Calculated properties

crystal; space group; method; result
Ga₅HfRh₆; Cmmm, no. 65; DFT-r2SCAN; formation energy -0.8 eV per atom
BaSrDyNbO6; P-1; DFT-r2SCAN; electron effective mass 0.93 electron masses
Sn₄Ti₇; R-3m, no. 166; DFT-r2SCAN; volume 19 Å³ per atom
Cs₂MgO₆Se₂; R-3m, no. 166; DFT-r2SCAN; "nearest neighbours (Se–O) 1.71 Å; nearest neighbours (Mg–O) 2.17 Å; nearest neighbours (Cs–O) 3.18 Å"